Simulation summary

methylated a-SiO₂ representing SiOCH, with surface densities of 2.8 nm⁻² for Si-CH₃ and 1.4 nm⁻² for OH, bis(ethylcyclopentadienyl)ruthenium adsorbed on a full inhibitor layer of butyl(dimethylamino)dimethylsilane (bound by SiMe2(nBu)(NMe2) + H* → SiC6H15* + C2H7N; 0.7 per nm²), lateral cell area: 1.45 nm² by transition-state theory on ωB97M-V//r²SCAN+rVV10 (remark: not checked against measurements; one patch of a glass that a learned potential made; the slab may have a lower form; with estimated vibrations) → Arrhenius activation energy of molecular desorption at 250 °C 0.68 eV, base-10 logarithm of the rate constant for desorption of the intact molecule in s⁻¹ at 150 °C 10.1, base-10 logarithm of the rate constant for desorption of the intact molecule in s⁻¹ at 250 °C 11.7, base-10 logarithm of the rate constant for desorption of the intact molecule in s⁻¹ at 350 °C 12.7
amorphous Al₂O₃ with 7.2×10¹⁴ OH/cm², MoO2Cl2 adsorbed on a full inhibitor layer of methanethiol (bound by MeSH + OH* → CH3S* + H2O; 4.5 per nm²), less one molecule per cell,, lateral cell area: 1.11 nm² by transition-state theory on HSE06-D3(BJ)//r²SCAN+rVV10 (remark: not checked against measurements; one patch of a glass that a learned potential made; the slab has a lower form; with estimated vibrations) → Arrhenius activation energy of molecular desorption at 400 °C 1.63 eV, base-10 logarithm of the rate constant for desorption of the intact molecule in s⁻¹ at 250 °C 3.4, base-10 logarithm of the rate constant for desorption of the intact molecule in s⁻¹ at 400 °C 6.9, base-10 logarithm of the rate constant for desorption of the intact molecule in s⁻¹ at 550 °C 9.1
amorphous Si₃N₄ with surface densities of 4.3 NH₂ and 4.3 NH per nm², Mo(CO)6 adsorbed on a full inhibitor layer of pivalic acid (bound by tBuCOOH + NH2* → C5H9O2* + NH3; 3.4 per nm²), less one molecule per cell,, lateral cell area: 1.16 nm² by transition-state theory on optB88-vdW//r²SCAN+rVV10 (remark: not checked against measurements; one patch of a glass that a learned potential made; the slab has a lower form; with estimated vibrations) → Arrhenius activation energy of molecular desorption at 250 °C 0.70 eV, base-10 logarithm of the rate constant for desorption of the intact molecule in s⁻¹ at 150 °C 8.1, base-10 logarithm of the rate constant for desorption of the intact molecule in s⁻¹ at 250 °C 9.7, base-10 logarithm of the rate constant for desorption of the intact molecule in s⁻¹ at 350 °C 10.8
bare amorphous HfO2, butanethiol adsorbed, 1.19 nm² cell by transition-state theory on r²SCAN+rVV10 (remark: one patch of a glass that a learned potential made) → Arrhenius activation energy of molecular desorption at 250 °C 1.61 eV, log10(A_des / s⁻¹) for molecular desorption at 250 °C 18.3, base-10 logarithm of the rate constant for desorption of the intact molecule in s⁻¹ at 150 °C -1.0, base-10 logarithm of the rate constant for desorption of the intact molecule in s⁻¹ at 250 °C 2.7, base-10 logarithm of the rate constant for desorption of the intact molecule in s⁻¹ at 350 °C 5.2, base-10 logarithm of the rate constant for desorption of the intact molecule in s⁻¹ at 450 °C 7.0
W(110) (clean surface), bis(ethylcyclopentadienyl)ruthenium adsorbed on a full inhibitor layer of acetylacetone (enol) (bound by Hacac → C5H7O2* + ½ H2; 2.7 per nm²), less one molecule per cell,, lateral cell area: 1.48 nm² by transition-state theory on rev-vdW-DF2//r²SCAN+rVV10 (remark: not checked against measurements; with estimated vibrations) → Arrhenius activation energy of molecular desorption at 250 °C 1.47 eV, base-10 logarithm of the rate constant for desorption of the intact molecule in s⁻¹ at 150 °C 1.1, base-10 logarithm of the rate constant for desorption of the intact molecule in s⁻¹ at 250 °C 4.5, base-10 logarithm of the rate constant for desorption of the intact molecule in s⁻¹ at 350 °C 6.8
Cu(111) (clean surface), tetrakis(dimethylamido)hafnium adsorbed on a full inhibitor layer of 2,2,6,6-tetramethyl-3,5-heptanedione (enol) (bound by Hthd → C11H19O2* + ½ H2; 1.3 per nm²), lateral cell area: 1.48 nm² by transition-state theory on optB88-vdW//r²SCAN+rVV10 (remark: not checked against measurements; the inhibitors move aside, over an unknown barrier; with estimated vibrations) → Arrhenius activation energy of molecular desorption at 250 °C 1.18 eV, base-10 logarithm of the rate constant for desorption of the intact molecule in s⁻¹ at 150 °C 5.0, base-10 logarithm of the rate constant for desorption of the intact molecule in s⁻¹ at 250 °C 7.7, base-10 logarithm of the rate constant for desorption of the intact molecule in s⁻¹ at 350 °C 9.5
Ru(0001) (clean surface), (cyclopentadienyl)tris(dimethylamido)hafnium adsorbed on a full inhibitor layer of iodoethane (bound by EtI → C2H4* + I* + ½ H2; 2.5 per nm²), lateral cell area: 1.57 nm² by transition-state theory on optB88-vdW//r²SCAN+rVV10 (remark: not checked against measurements; with estimated vibrations) → Arrhenius activation energy of molecular desorption at 250 °C 0.89 eV, base-10 logarithm of the rate constant for desorption of the intact molecule in s⁻¹ at 150 °C 8.5, base-10 logarithm of the rate constant for desorption of the intact molecule in s⁻¹ at 250 °C 10.6, base-10 logarithm of the rate constant for desorption of the intact molecule in s⁻¹ at 350 °C 11.9
bare Mo(110), H2O adsorbed on a full inhibitor layer of (dimethylamino)trimethylsilane (bound by SiMe3(NMe2) → SiC5H14N* + ½ H2; 2.0 per nm²), 1.54 nm² cell by transition-state theory on r²SCAN+rVV10 (remark: this method missed its lab check on layers' densities and losses; includes a rearrangement of the surface) → Arrhenius activation energy of molecular desorption at 250 °C 0.32 eV, log10(A_des / s⁻¹) for molecular desorption at 250 °C 15.6, base-10 logarithm of the rate constant for desorption of the intact molecule in s⁻¹ at 150 °C 11.8, base-10 logarithm of the rate constant for desorption of the intact molecule in s⁻¹ at 250 °C 12.5, base-10 logarithm of the rate constant for desorption of the intact molecule in s⁻¹ at 350 °C 13.0
bare TiN(100), bis(cyclopentadienyl)dihydridomolybdenum adsorbed on a full inhibitor layer of acetylacetone (enol) (bound by Hacac → C5H7O2* + ½ H2; 3.4 per nm²), less one molecule per cell,, 1.78 nm² cell by transition-state theory on r²SCAN+rVV10 (remark: not checked against measurements; with estimated vibrations) → Arrhenius activation energy of molecular desorption at 250 °C 0.42 eV, log10(A_des / s⁻¹) for molecular desorption at 250 °C 17.0, base-10 logarithm of the rate constant for desorption of the intact molecule in s⁻¹ at 150 °C 12.1, base-10 logarithm of the rate constant for desorption of the intact molecule in s⁻¹ at 250 °C 13.0